Calculated properties

AlGa2B3N6(010) (space group Cm) (8.6 Å film) was studied in SCAN (remark: doubtful: the cells may differ in a second way, such as a distortion that only some of them made, so their differences needn't come from the stated change), where its calculated band gap Eg equals 2.4 eV. Ge3N2O3 (space group Cmcm) was studied in DFT-PBE, where its calculated band gap Eg equals 1.7 eV. A (001)-oriented surface of FeGa3 (iron trigallide) (space group P42/mnm) (6.6 Å film) was studied in DFT (r2SCAN) (remark: doubtful), where its calculated band gap Eg equals 0.0 eV. When bulk Al (Fm-3m) is measured, the band gap is 0 eV (a metal, no gap). Within DFT (r2SCAN), a (110)-oriented surface of Al (aluminum) (space group Fm-3m) (7.1 Å film) is found to have a calculated band gap Eg of 0.0 eV.